DFT-HSE06 gives Ir4B (R-3m) (on the lattice of Pt4B) a near-Fermi-level density of states (DOS, window half-width ≈ 0.2 eV) of 0.455 states/eV per atom.
DFT-PBEsol predicts that Ni4N3 (I4/mmm) has a calculated bandgap energy of 0.00 eV.
DFT-PBEsol predicts that AlCo4Mn3 (Fmmm, no. 69) has a total magnetic moment per atom of 1.50 Bohr magnetons per atom.
r²SCAN+D3(BJ) gives Mo3S6Te2Ti (P3m1, no. 156) ((0001) in-plane biaxial strain of -0.8%) a lattice parameter a of 3.270 Å, a unit-cell parameter c of 25.27 Å, a volumetric mass density of 5.556 g/cm^3, an average nearest-neighbour interatomic distance of 2.460 Å, a shortest Te–X distance (X in the first shell) of 2.699 Å and a longest Te–neighbour distance in the first coordination sphere of 2.704 Å.
PET-MAD-S 1.6 (machine-learned potential) gives AlGaMgSSe2Te (P1, no. 1) (P1 site ordering, fraction of unlike pairs = 50%) a heat of formation of -0.98 eV per atom.
DFT-r2SCAN gives AsGaNi5 (P4/mmm, no. 123) a heat of formation of -0.29 eV per atom.
HISS gives Rh4Pt6Ni2CuAu3 (P1) a near-Fermi-level density of states (DOS, window half-width ≈ 0.4 eV) of 0.355 states/eV per atom, a spin polarisation in the vicinity of the Fermi level of -39.60 % and a maximum local spin moment of 1.392 Bohr magnetons.
MACE-MPA-0 (machine-learned potential) gives GeMg2O4Zn (C2/m, no. 12) (remark: without LO-TO splitting) a highest optical phonon frequency at Γ of 487 cm^-1.
DFT-HSE06 predicts that Pt2Ni3Pb4 (P3m1) (at 3 GPa) has a V/N of 18.4 Å³ per atom.
optPBE-vdW predicts that CCoCrFeY (Pmmm, no. 47) ((001) in-plane biaxial strain of -3%) has a near-Fermi-level density of states (DOS, window half-width ≈ 0.2 eV) of 0.789 states/eV per atom, a spin polarisation in the vicinity of the Fermi level of -22.25 % and a maximum local spin moment of 1.221 Bohr magnetons.
r²SCAN+rVV10+SOC predicts that C5RuSe5 (C2/c, no. 15) has a V/N of 25.4 Å³ per atom.
DFT-HSE06 predicts that Pt2Si3 (P-4c2, no. 116) has a calculated bandgap energy of 0.00 eV.